- IrNiAs6 (C2/m, no. 12): r2SCAN D(EF) 0.38 per eV per atom
- Ir4TaMg3 (P4/mmm, no. 123): r2SCAN (remark: metallic, and in good metals electrons carry most of the heat) Wiedemann–Franz electronic thermal conductivity at 300 K 170 W/mK, Pugh ratio (K/G) 1.83, longitudinal sound velocity vL 4.85 km/s, transverse speed of sound 2.72 km/s, Debye sound velocity vD 3.03 km/s, Debye temp. 366 K, minimum lattice thermal conductivity κ_min 0.94 W/mK